Calculated properties

1. Sn2SSe3 [P-3m1], +1% biaxial strain in the (0001) plane: HSE06@PBE calculated E_gap 1.33 eV
2. Ga4AlAsSb4 [Cm]: PW91 calculated E_gap 0.00 eV